Computed values

Within PET-OMat-S (machine-learned potential), Pb substituting for Al in ZnAl in R-3m (1 in 16) is found to have a substitution energy E_sub of 1.24 eV. A gallium substitutional on germanium (GaGe) in WGeSi in I4mm, #107 (1-in-9 replacement) was studied in DFT-PBE (remark: doubtful: it includes the strain energy of another functional's geometry), where its substitution energy E_sub equals -0.22 eV. P substituting for N (next to 3 Ti and 3 V) in VZrTiN3 in P3m1 (1 in 12) was studied in PET-OMAD-S (machine-learned potential), where its substitution energy E_sub equals 2.40 eV. Within DFT-PBE, an arsenic substitutional on sulfur (AsS) in B1 PbS (1-in-16 replacement) is found to have a substitution energy E_sub of 1.46 eV. Within DFT-PBE, Br substituting for Te in a sheet of InTe (1 in 18) (remark: doubtful) is found to have a substitution energy E_sub of 0.16 eV. A mercury substitutional on lithium (HgLi) in ferroelectric LiTaO₃ (1-in-8 replacement) was studied in DFT-PBEsol, where its substitution energy E_sub equals 5.85 eV. Within PET-OMat-S (machine-learned potential), a vanadium substitutional on zirconium in ZrTi₃N₄ in Pm3̄m, #221 (1-in-4 replacement) is found to have a substitution energy E_sub of 1.11 eV. A tungsten substitutional on tantalum (WTa) in hexagonal TaB₂ (1-in-8 replacement) was studied in DFT-PBEsol, where its substitution energy E_sub equals 1.74 eV. Within MACE-MPA-0 (machine-learned potential), S substituting for N (site 5 of 6) in AlBN2 in Cm (1 in 18) (remark: doubtful: it includes the strain energy of another functional's geometry) is found to have a substitution energy E_sub of 2.15 eV. Within DFT (LDA), a tellurium substitutional on sulfur (TeS) (next to 1 Sn and 2 Zr) in ZrSnS₄ in P2/m, #10 (1-in-16 replacement) (remark: doubtful: it includes the strain energy of another functional's geometry) is found to have a substitution energy E_sub of 0.99 eV. Within DFT (LDA), a phosphorus substitutional on sulfur (P_S) (next to 3 Zr) in ZrVS₄ in P6̄m2, #187 (doped at 1 in 16, biaxially strained by +1% in the (0001) plane) (remark: doubtful: it includes the strain energy of another functional's geometry) is found to have a substitution energy E_sub of 2.58 eV. Within DFT (LDA), a gallium substitutional on tin (GaSn) (site 2 of 2) in Sn₃GeO₈ in Immm, #71 (1-in-6 replacement) is found to have a substitution energy E_sub of 1.54 eV. Ga substituting for Si (next to 4 Si) in SiGe in P-3m1 (under -1.2% of biaxial strain in the (0001) plane, 1 in 16) was studied in DFT (r2SCAN) (remark: doubtful: it includes the strain energy of another functional's geometry), where its substitution energy E_sub equals 0.39 eV. Within PET-OMat-S (machine-learned potential), As substituting for Te (next to 1 Cd and 3 Hg) in Cd2HgSTe2 in P3m1 (1 in 8) is found to have a substitution energy E_sub of 0.83 eV. Within DFT (LDA), a boron substitutional on silicon (BSi) in SiC in I4̄m2, #119 (doped at 1 in 16, biaxially strained by -1.2% in the (001) plane) (remark: doubtful: it includes the strain energy of another functional's geometry) is found to have a substitution energy E_sub of 2.44 eV. Zr substituting for Sc in ScTaO4 in Pnc2 (1 in 4) was studied in PET-OMAD-S (machine-learned potential), where its substitution energy E_sub equals 0.71 eV. A copper substitutional on nickel (CuNi) in ThNi₂B₂C in I4/mmm, #139 (1-in-10 replacement) was studied in MACE-MPA-0 (machine-learned potential), where its substitution energy E_sub equals 0.58 eV. A phosphorus substitutional on oxygen (PO) (next to 1 Ga and 3 In) in InGaZnO₄ in R3m, #160 (1-in-16 replacement) was studied in DFT-PBE, where its substitution energy E_sub equals 6.06 eV. Sb substituting for Si in Ge3Si3N8 in P-6 (1 in 6) was studied in DFT-PBE (remark: doubtful: it includes the strain energy of another functional's geometry), where its substitution energy E_sub equals 6.16 eV. Within DFT-PBEsol, an aluminum substitutional on germanium (AlGe) in GeCu₂O₄ in Fddd, #70 (1-in-4 replacement) is found to have a substitution energy E_sub of -2.48 eV. Within DFT-PBEsol, a tin substitutional on magnesium (SnMg) in MgAl₃ in Cmmm, #65 (1-in-8 replacement) (remark: doubtful) is found to have a substitution energy E_sub of 0.39 eV. Within DFT (LDA), an indium substitutional on mercury (InHg) in wurtzite HgS (1-in-18 replacement) (remark: doubtful: it includes the strain energy of another functional's geometry) is found to have a substitution energy E_sub of -0.55 eV. Within DFT-PBEsol, an aluminum substitutional on gallium (AlGa) in Co₃Ga in P6₃/mmc, #194 (1-in-6 replacement) is found to have a substitution energy E_sub of -0.38 eV. A lead substitutional on zirconium (PbZr) in HfZrN₂ in R3̄m, #166 (1-in-7 replacement) was studied in DFT (LDA) (remark: doubtful: it includes the strain energy of another functional's geometry), where its substitution energy E_sub equals 7.18 eV. A chlorine substitutional on bromine (ClBr) in a sheet of Y₂C₂IBr (1-in-4 replacement) was studied in DFT (LDA), where its substitution energy E_sub equals -0.33 eV. Within DFT-PBE, a phosphorus substitutional on sulfur (PS) in CdI2-type HfS₂ (doped at 1 in 18, biaxially strained by +1.6% in the (0001) plane) (remark: doubtful: it includes the strain energy of another functional's geometry) is found to have a substitution energy E_sub of 2.72 eV. A zinc substitutional on magnesium (ZnMg) in Mg₂GaAl₃O₈ in C2/m, #12 (1-in-4 replacement) was studied in DFT-PBE, where its substitution energy E_sub equals 3.08 eV. Within MACE-MPA-0 (machine-learned potential), a lead substitutional on scandium (PbSc) in MgSc₂S₄ in I4₁/amd, #141 (1-in-8 replacement) is found to have a substitution energy E_sub of 4.45 eV. A phosphorus substitutional on silicon (PSi) (site 4 of 9) in GeSi₉C₄ in Cm, #8 (1-in-18 replacement) was studied in PET-OMat-S (machine-learned potential), where its substitution energy E_sub equals -0.14 eV. Within BLYP, a bromine substitutional on selenium (BrSe) (site 3 of 3) in Ta₂SSe₃ in P3m1, #156 (1-in-12 replacement) (remark: doubtful: it includes the strain energy of another functional's geometry) is found to have a substitution energy E_sub of -0.42 eV. A lead substitutional on bismuth (PbBi) (site 1 of 3) in Bi₃SbTe₆ in Cm, #8 (1-in-9 replacement) was studied in PET-OMat-S+D3(BJ) (machine-learned potential), where its substitution energy E_sub equals -0.12 eV. A bismuth substitutional on lead (BiPb) in 2H-PbI₂ (doped at 1 in 9, biaxially strained by -0.75% in the (0001) plane) was studied in PBEsol+D3(BJ) (remark: doubtful: it includes the strain energy of another functional's geometry), where its substitution energy E_sub equals 1.80 eV.